| Formula | Case | Theory | Remark | Electronic density of states D(E_F) in cation layer 1 [per eV per cation] | Electronic density of states D(E_F) in cation layer 2 [per eV per cation] | Electronic density of states D(E_F) in cation layer 3 [per eV per cation] | Electronic density of states D(E_F) in cation layer 4 [per eV per cation] | Electronic density of states D(E_F) in cation layer 5 [per eV per cation] | Electronic density of states D(E_F) in cation layer 6 [per eV per cation] |
|---|---|---|---|---|---|---|---|---|---|
| shorted metal-ferroelectric-metal structure of Pca2_1 HfO2(001) with V(110) as top and bottom electrodes | 8 cation planes thick, bcc V strained to fit the film, abrupt single-domain model, polarization counted from cubic fluorite, planes counted from the interface that the polarization points away from | r²SCAN+rVV10 | not checked against measurements | 0.14 | 0.0088 | 0.00059 | 6.7e-05 | 0.00021 | 0.0023 |
| thin-film AlN(0001) capacitor (wurtzite phase, NiO2-terminated LaNiO3(001) electrodes, short-circuited) | 8 cation planes thick, cubic perovskite LaNiO3 strained to fit the film, single domain, planes counted from the interface that the polarization points away from | r²SCAN+rVV10 | not checked against measurements; an electrode reconstructed; an interface reacted | 0.0037 | 0.00061 | 5.9e-05 | 9.9e-06 | 1.5e-05 | 0.00016 |
| short-circuited CoSi2(001)/HfO2(001)/CoSi2(001) capacitor with a ferroelectric Pca2_1 film and Si-terminated electrodes | 8 cation planes thick, fluorite-type CoSi2 strained to fit the film, abrupt single-domain model, polarization counted from cubic fluorite, planes counted from the interface that the polarization points away from | r²SCAN+rVV10 | not checked against measurements; the electrode is strained by up to 5.6% | 0.065 | 0.0057 | 0.00020 | 1.2e-05 | 3e-05 | 0.00042 |
| a shorted capacitor of polar (Pca21) Hf0.5Zr0.5O2 (001) between W(110) electrodes | 8 cation planes thick, ordered alloy, bcc W strained to fit the film, abrupt single-domain model, polarization counted from cubic fluorite, with Ta in place of all the outermost cations and 1/2 O added for each outermost cation at its top interface, polarized away from the top interface, planes counted from the interface that the polarization points away from | r²SCAN+rVV10 | not checked against measurements | 0.16 | 0.0066 | 0.00024 | 2e-05 | 5.6e-05 | 0.00067 |
| shorted MIM capacitor with a wurtzite Al0.67Sc0.33N(0001) dielectric and Au(111) electrodes | 8-cation-layer monodomain film, minority cations ordered in zigzag chains, sharp interfaces, fcc Au electrodes strained to the film lattice, layer index increasing in the direction of the polarization | r²SCAN+rVV10 | not checked against measurements; an electrode reconstructed | 0.012 | 0.0085 | 0.00079 | 0.00024 | 0.00018 | 0.00079 |
| T-phase (P4mm) PbTiO3 (001) layer between two grounded Al (001) contacts | 17 cation planes thick, ending in TiO2, fcc Al strained to fit the film, abrupt single-domain model, planes counted from the interface that the polarization points away from | r²SCAN+rVV10 | not checked against measurements | 0.30 | 0.0065 | 0.32 | 0.0029 | 0.25 | 0.0023 |
| hexagonal wurtzite Al0.67Sc0.33N(0001) slab between the N-terminated (111) surfaces of two TiN electrodes shorted together | abrupt-interface single-domain slab with 8 cation planes, minority cations forming ordered zigzag chains, film lattice imposed in plane on NaCl-structure TiN, polarization directed toward higher plane numbers | r²SCAN+rVV10 | not checked against measurements; the electrode is strained by up to 5.6% | 0.0099 | 0.0019 | 0.00024 | 5.4e-05 | 6.5e-05 | 0.00018 |
| shorted metal-ferroelectric-metal structure of Pca2_1 Hf0.5Zr0.5O2(001) with Ir(110) as top and bottom electrodes | 8 cation monolayers, chemically ordered, fcc Ir epitaxially strained to the ferroelectric, atomically sharp interfaces, monodomain, P referenced to the Fm-3m fluorite phase, layers counted along P | r²SCAN+rVV10 | not checked against measurements | 0.048 | 0.0037 | 0.00020 | 1.5e-05 | 2.7e-05 | 0.00036 |